Computed values

- monoclinic Ba1 Ge2 Se4 Sr1 (P2/m), same cell size and shape as BaSrSn2Se4: DD-PBE0 calculated electronic band gap 1.73 eV